Computed values

[r2SCAN molecular dynamics] HfO2(-111) (monoclinic, fluorinated, 18.3 F/nm²), one impact of a neutral 25 eV Ar atom, incident at 30° from the normal, on a line that passes 1.72 Å from F 1.0 Å above the top and 1.09 Å from Hf 0.5 Å below the top, slab at 0 K (remark: not checked against measurements; one trajectory, not a mean): number of the slab's bonds left broken between the atoms that remain, after relaxing = 2, number of bonds created between the surviving slab atoms after relaxation = 4